## atomic F adsorbed on α-cristobalite SiO2(101) with 4.9 NH2 per nm², coverage 0.61 per nm², reacted: HF (with H from the surface, unbound)
rev-vdW-DF2//r2SCAN+rVV10 results
remark: not checked against measurements; the surface is metastable, as it has a lower form; other products may be lower
reactive adsorption energy from the gas (negative if exothermic): -1.93 eV

## Si2H6 adsorbate on a bare silicon (100) substrate, p(2×2) buckled-dimer surface, coverage 0.85 per nm², reacted: split into 2 × SiH3 (on Si), 1 Si-Si bond opened
r2SCAN+rVV10 results
remark: this method missed its lab check; other products may be lower
reactive adsorption energy from the gas (negative if exothermic): -2.58 eV